According to mBJ, TiHfSr2O6 (P4/mmm, #123) (pressure: 3 GPa) (remark: doubtful) has a hole effective mass mh* harmonically averaged over directions of 1.553 m₀.
According to LDA, rutile GeO2 has a hole effective mass mh* harmonically averaged over directions of 1.262 m₀.
According to rev-vdW-DF2, BN (P-6m2) (+1.5% biaxial strain in the (0001) plane) (remark: doubtful) has a hole effective mass mh* harmonically averaged over directions of 0.934 m₀.
According to LDA, ZnPb2Cl6 (I4/mmm, #139) has a hole effective mass mh* harmonically averaged over directions of 0.613 m₀.